DFT results

At the scalar-relativistic ωB97M-V level, an isolated neutral Br–Ag atom pair (lowest-energy state found, with respect to the isolated atoms) (remark: not checked against measurements) shows an energy relative to the separated atoms at R = 0.7 Å of 800.2 eV, an energy relative to the separated atoms at R = 0.8 Å of 492.8 eV, an energy relative to the separated atoms at R = 0.9 Å of 301.2 eV, an energy relative to the separated atoms at R = 1 Å of 183.9 eV, an energy relative to the separated atoms at R = 1.1 Å of 113.8 eV and an energy relative to the separated atoms at R = 1.2 Å of 71.43 eV. At the scalar-relativistic ωB97M-V level, an isolated neutral Cr–Ir atom pair (lowest-energy state found, with respect to the isolated atoms) (remark: not checked against measurements) shows an energy relative to the separated atoms at R = 0.3 Å of 10210.9 eV, an energy relative to the separated atoms at R = 0.35 Å of 6795.6 eV, an energy relative to the separated atoms at R = 0.4 Å of 4619.6 eV, an energy relative to the separated atoms at R = 0.45 Å of 3229.7 eV, an energy relative to the separated atoms at R = 0.5 Å of 2323.5 eV and an energy relative to the separated atoms at R = 0.6 Å of 1268.0 eV. According to scalar-relativistic CCSD(T), an isolated pair of neutral Xe and La atoms (lowest electronic state found, relative to the separate atoms) (remark: not checked against measurements) has an energy relative to the separated atoms at R = 3 Å of 0.430 eV, an energy relative to the separated atoms at R = 3.25 Å of 0.182 eV, an energy relative to the separated atoms at R = 3.5 Å of 0.090 eV and an energy relative to the separated atoms at R = 3.75 Å of 0.052 eV. According to scalar-relativistic PBE0, an isolated neutral Rb–Tc atom pair (lowest-energy state found, with respect to the isolated atoms) (remark: not checked against measurements; the basis may hold a barely bound electron too tightly) has an energy relative to the separated atoms at R = 0.35 Å of 6551.2 eV. At the scalar-relativistic CCSD(T) level, an isolated neutral H–P atom pair (lowest-energy state found, with respect to the isolated atoms) (remark: not checked against measurements) shows an energy relative to the separated atoms at R = 0.6 Å of 35.04 eV, an energy relative to the separated atoms at R = 0.7 Å of 19.65 eV, an energy relative to the separated atoms at R = 0.8 Å of 10.14 eV, an energy relative to the separated atoms at R = 0.9 Å of 4.327 eV, an energy relative to the separated atoms at R = 1 Å of 0.820 eV and an energy relative to the separated atoms at R = 1.1 Å of -1.232 eV. At the scalar-relativistic LDA level, an isolated pair of neutral Cr and Zr atoms (lowest electronic state found, relative to the separate atoms) (remark: not checked against measurements) shows an energy relative to the separated atoms at R = 0.6 Å of 894.7 eV, an energy relative to the separated atoms at R = 0.7 Å of 518.9 eV, an energy relative to the separated atoms at R = 0.8 Å of 293.1 eV, an energy relative to the separated atoms at R = 0.9 Å of 167.0 eV, an energy relative to the separated atoms at R = 1 Å of 96.42 eV and an energy relative to the separated atoms at R = 1.1 Å of 55.47 eV. At the scalar-relativistic LDA level, an isolated neutral He–Sn atom pair (lowest-energy state found, with respect to the isolated atoms) (remark: not checked against measurements) shows an energy relative to the separated atoms at R = 1.4 Å of 3.640 eV, an energy relative to the separated atoms at R = 1.5 Å of 2.326 eV, an energy relative to the separated atoms at R = 1.6 Å of 1.473 eV, an energy relative to the separated atoms at R = 1.8 Å of 0.553 eV, an energy relative to the separated atoms at R = 2 Å of 0.159 eV and an energy relative to the separated atoms at R = 2.2 Å of -0.002 eV. At the scalar-relativistic Hartree-Fock level, an isolated neutral Na–Br atom pair (lowest-energy state found, with respect to the isolated atoms) (remark: not checked against measurements) shows an energy relative to the separated atoms at R = 1.8 Å of 1.437 eV and an energy relative to the separated atoms at R = 2 Å of -1.118 eV. At the scalar-relativistic CCSD(T) level, an isolated neutral Co–Te atom pair (lowest-energy state found, with respect to the isolated atoms) (remark: not checked against measurements) shows an energy relative to the separated atoms at R = 0.3 Å of 8729.5 eV, an energy relative to the separated atoms at R = 0.9 Å of 255.8 eV, an energy relative to the separated atoms at R = 1 Å of 160.7 eV, an energy relative to the separated atoms at R = 1.1 Å of 99.93 eV, an energy relative to the separated atoms at R = 1.2 Å of 63.11 eV and an energy relative to the separated atoms at R = 1.3 Å of 40.47 eV. At the scalar-relativistic MP2 level, an isolated neutral As–Bi atom pair (lowest-energy state found, with respect to the isolated atoms) (remark: not checked against measurements; lacks spin-orbit coupling, which matters here) shows an energy relative to the separated atoms at R = 1.8 Å of 4.218 eV, an energy relative to the separated atoms at R = 2 Å of -0.746 eV and an energy relative to the separated atoms at R = 2.2 Å of -2.617 eV. According to scalar-relativistic r2SCAN, an isolated neutral B–Xe atom pair (lowest-energy state found, with respect to the isolated atoms) (remark: not checked against measurements) has an energy relative to the separated atoms at R = 1 Å of 67.23 eV, an energy relative to the separated atoms at R = 1.1 Å of 45.97 eV, an energy relative to the separated atoms at R = 1.2 Å of 31.13 eV, an energy relative to the separated atoms at R = 1.3 Å of 20.91 eV, an energy relative to the separated atoms at R = 1.4 Å of 14.02 eV and an energy relative to the separated atoms at R = 1.5 Å of 9.437 eV. At the scalar-relativistic Hartree-Fock level, an isolated neutral N–As atom pair (lowest-energy state found, with respect to the isolated atoms) (remark: not checked against measurements) shows an energy relative to the separated atoms at R = 0.4 Å of 925.0 eV, an energy relative to the separated atoms at R = 0.45 Å of 658.8 eV, an energy relative to the separated atoms at R = 0.5 Å of 480.7 eV, an energy relative to the separated atoms at R = 0.6 Å of 273.1 eV, an energy relative to the separated atoms at R = 0.7 Å of 166.0 eV and an energy relative to the separated atoms at R = 0.8 Å of 104.2 eV.